| Crystal | Space group | System | Theory | Remark | Result |
|---|---|---|---|---|---|
| Ge | - | point defect Ag_{Ge}, overall spin moment 0 μB when the defect charge is +1, 1 μB when it is 0 | DD-r²SCAN | the spin is unsure; depends on the cell's size; such values missed their lab check | vertical PL energy, conduction band electron captured by the defect at q = +1 0.57 eV; E_opt (vertical), electron photoionization to the conduction band from charge 0 0.65 eV; vertical emission energy for radiative hole capture at charge state 0 0.06 eV; optical ionization energy (vertical) for hole detrapping from charge +1 0.13 eV |
| one F atom replacing one O atom in amorphous In-Ga-Zn oxide (In:Ga:Zn atomic ratio 4:1:1) | - | 4-fold O site, pre-defect In–O distances 2.05/2.18/2.26/2.46 Å | HISS | a learned potential made the glass; not checked against measurements; one site in one model | (−/+) thermodynamic transition level below the conduction band edge -1.02 eV |
| amorphous InGaZnO_x (In/Ga/Zn molar ratio 2/3/1) | - | Ga atom (with a share of the trapped electrons; neighbours O at 1.95, 1.98 and 2.02 Å; nearest metal In at 2.84 Å; 4.28 Å from the defect) at an O vacancy holding one H (charge -1; as H on metal; the missing O was bonded to 1 In and 2 Ga; nearest metals Ga at 1.6 Å, Ga at 2.2 Å, In at 2.5 Å, Ga at 2.7 Å and Ga at 3.5 Å) | r2SCAN | not checked against measurements; a learned potential made the glass; it may ionize in a larger cell; metals trap two of the electrons, and in HSE06 such forms are almost never as stable as charge +1; without the cell's charged background, about 0.2 eV higher per unit of positive charge; with the core hole its sign may differ | initial-state ΔBE(Ga 1s) vs. the Ga mean in the defect-free film 0.12 eV; initial-state Ga 1s core-level binding energy shift relative to the same atom in the defect-free structure -0.12 eV |
| cyclo[CCHCHCHCHCH](ads) + O(ads) → cyclo[CCCHCHCHCH](ads) + OH(ads) on Ir(111) | - | - | rev-vdW-DF2 | this method missed its lab check | ΔE‡ from the separately adsorbed reactants 1.55 eV |
| regular Si-Si bond near the SiO2/Si0.5Ge0.5(001) interface with Si0.5Ge0.5 strained to Si | - | 1.6 Å into the Si0.5Ge0.5 from interface 1, total charge 0, reaction: Si-Si + H2 → Si-H + H-Si | HISS + transition-state theory with a kT/h prefactor | one path at one site in one model; the reactants have a lower arrangement; not checked against measurements | log10 kf (kf in s⁻¹, ZPE-corrected) at 125 °C -9.9; log10 kf (kf in s⁻¹, ZPE-corrected) at 400 °C -0.4 |
| cyclo[CCHCHCHCH](ads) on Al3Ti(110), Al-terminated | - | - | rev-vdW-DF2 | - | shortest adsorbate-to-substrate C–Al bond distance 1.97 Å; d_max(C-C) within the adsorbate 1.48 Å; adsorbate C–H bond length 1.09 Å |
| splitting of CH3CC(O)CHC* into co-products CH3C* and CCHCO* on the (0001) face of ruthenium | - | - | r²SCAN+rVV10//rev-vdW-DF2 | the same calculation in rev-vdW-DF2 missed its lab check | ETS − EIS, with the adsorbed reactant as initial state 0.34 eV |
| Si | - | point defect Ni_{Si}, charge +1, spin 1/2, about C3v symmetry, nucleus: Si with 4 Si at 2.35 to 2.36 Å, 5.87 Å from the atom with the most spin, mean of 3 alike | PBEsol on HSE06 geometries | sensitive to the k-mesh; the isotropic part lacks core polarization | isotropic ²⁹Si hyperfine parameter A_iso -12.8 MHz; ²⁹Si anisotropic HFCC A_aniso (A∥ = A_iso + 2A_aniso) -3.79 MHz |
| In(NMe2)3 adsorbed on α-cristobalite SiO2(101) with 4.9 single silanols per nm² | - | coverage 0.61 per nm², reacted: InC6H20N3 (with H2 from the surface, on O) | rev-vdW-DF2//r²SCAN+rVV10 | the same calculation in r2SCAN+rVV10 missed its lab check; counts from the monomer, though the vapour can be largely dimers | reactive adsorption energy from the gas (negative if exothermic) -3.40 eV |
| bixbyite In2O3 | #206 | point defect Ni_{In}, +1 charge state, on the 6-fold coordinated In site (In–O = 2.18 Å) | r2SCAN | such values missed their lab check, which had only other elements | In 3d binding-energy shift from the defect-free crystal in the initial-state approximation (average of 6 atoms 3.3 Å from the defect center) 0.38 eV; In 3d binding-energy shift from the defect-free crystal in the initial-state approximation (average of 3 atoms 3.8 Å from the defect center) 0.40 eV |
| cubic NiSi2 | #225 | point defect Al_{Ni} | RPBE | not checked against measurements; the real crystal may never be dilute in its defects | formation energy above that of the most favorable Al site, at the Ni-rich extreme where the formation energy of a native defect falls to zero 2.59 eV; formation energy above that of the most favorable Al site, at the Si-rich extreme where the formation energy of a native defect falls to zero 0.62 eV; E_f − E_f,min for Al sites at mid-range chemical potentials 1.61 eV |
| one Mn atom on free-standing graphene with a six-atom hole (one ring) whose 6 rim atoms are replaced by O | - | - | HSE06+rVV10 on r²SCAN+rVV10 geometries | the same calculation in r2SCAN+rVV10 missed its lab check | binding energy at the most stable site, relative to the free atom (positive = bound) 0.69 eV; transition-state energy relative to the isolated atom, for passage through the sheet 0.43 eV; ΔE_min (ref. adatom on pristine sheet) -0.66 eV; energy difference between the penetration transition state and an adatom on the pristine sheet, positive if the transition state is higher 0.47 eV |
| Ca and Si co-doped wurtzite AlN (12.5% and 12.5% of cation sites, respectively) | - | fully relaxed, single Al36Ca6Si6N48 SQS, single domain | r²SCAN+rVV10 | not checked against measurements | 33 component of the piezoelectric stress tensor e 1.42 C/m²; 31 component of the piezoelectric stress tensor e -0.53 C/m²; 15 component of the piezoelectric stress tensor e -0.37 C/m²; piezoelectric modulus e31,f of a laterally clamped film -1.01 C/m² |
| free-standing rutile (P42/mnm) TiO2(101) slab with 4 cation layers | - | clean surface | r²SCAN+rVV10 | not checked against measurements | ⟨d_bond⟩ in cation layer 1 from the surface (both faces averaged) 1.874 Å; ⟨d_bond⟩ in cation layer 2 from the surface (both faces averaged) 1.940 Å |
| TiNi2Cu | Pmmn | with the a axis shorter than b | r2SCAN | not checked against measurements | square of the intraband plasma energy along the a axis 23.7 eV²; (ħω_p,b)² 20.3 eV²; squared Drude plasma frequency (ħω_p)² along c 9.65 eV² |
| NiSi | Pnma | interstitial H | RPBE + defect scattering theory | not checked against measurements | direction-averaged residual resistivity per atomic percent in the dilute limit 0.732 μΩ cm per at.% |